Within phonons alone in r2SCAN, at 300 K, hexagonal Hf3TlC2 (P63/mmc, #194) is found to have a r2SCAN electron mean free path at 300 K of 13.0 nm.
LuCrO3 (Pnma) was studied in r2SCAN+U, where its formation energy equals -3.19 eV atom⁻¹.